Computed values

Formula & Symmetry & Case & Theory & Remark & Result \\
\hline
gas-phase reaction TiF4 + H2O → TiF3(OH) + HF & - & - & CCSD(T)//PBE0-D3(BJ) & not checked against measurements & molar enthalpy of reaction, Δ_rH_m, at 298 K 33.9 kJ/mol \\
TiTaN2 & I4_1/amd, #141 & vacancy-mediated migration of Al, ordered alloy, substitutional on the N site, paired with a N vacancy & HSE06 on r2SCAN geometries & not checked against measurements; a hybrid on so coarse a k-mesh is unreliable in a metal; activation energies built on it missed their lab check & diffusion barrier along [010] 1.38 eV \\
wz-CoO(0001) with 5.7 bridging OH nm⁻², as a model of the native oxide on cobalt & - & reaction O-H* + Ru(tmm)(CO)3 → O-Ru(CO)3(tmm·H)* (Ru(tmm)(CO)3 = tricarbonyl(trimethylenemethane)ruthenium) at a full inhibitor layer of acetylacetone (enol) (bound by Hacac + OH* → C5H7O2* + H2O; 2.8 per nm²), less one molecule per cell,, supercell area of 1.40 nm² & r2SCAN+rVV10 & not checked against measurements; from a constrained structure, not a true saddle; the true top may be higher & saddle-point energy relative to the isolated reactants 0.95 eV; barrier height measured from the adsorbed state 1.65 eV; ΔE_TS = E_TS(with inhibitor) − E_TS(without inhibitor), best site on each surface 0.75 eV \\
surface dissociation step Ti(NH3)I* + * → Ti(NH2)I* + H* on N/Ti-terminated TiN(100) & - & - & rev-vdW-DF2 & this method missed its lab check & activation energy from the adsorbed reactant 0.42 eV \\
loss of one F atom from adsorbed CH3F to the surface, forming CH3* and F*, on Al-terminated Al3Ta(110) & - & - & rev-vdW-DF2 & this method missed its lab check & activation energy from the adsorbed reactant 0.46 eV; transition-state energy referenced to the vapour-phase reactant 0.19 eV \\
RhAl & Pm-3m, #221 & chlorine trapped by the aluminum vacancy, Cl coordinated by 8 Rh and 6 Al, vacancy formation energy included, Cl from HCl releasing H2, removed Al referenced to elemental Al & r2SCAN+rVV10 on rescaled r2SCAN geometries & not checked against measurements & solution energy without ZPE correction 5.74 eV; heat of solution with the ZPE correction calculated in r2SCAN 5.72 eV \\
amorphous In-Ga-Zn-O (In:Ga:Zn = 3:1:1) & - & O atom (bonded to 2 In and 1 Ga at 1.81 to 2.23 Å), pristine, quenched model 3 & r2SCAN with semicore states & such values missed their lab check; a learned potential made the glass & C_Q(¹⁷O) 4.93 MHz \\
the aqueous cleavage of the Ge-O bond of Ge(OH)3-OSiH3 (a cluster model of SiGe's oxide) by F⁻ & - & 3 further explicit waters, etchant at 1 mol/L, associative path & DLPNO-CCSD(T)/CBS//B3LYP-D4 plus ωB97M-V/SMD solvation & this method missed its lab check & ΔG_RC relative to isolated reactants (T = 25 °C) 16.8 kJ/mol; free energy of the Ge–F bond-forming transition state TS1 relative to the isolated reactants at 25 °C 25.5 kJ/mol; relative Gibbs energy of the intermediate adduct (25 °C, separated reactants taken as zero) 16.0 kJ/mol; Gibbs energy at 25 °C of the second transition state, where the germanium–oxygen bond breaks, referenced to infinitely separated reactants 59.9 kJ/mol; G(product complex) − G(separated reactants) at 25 °C 30.7 kJ/mol \\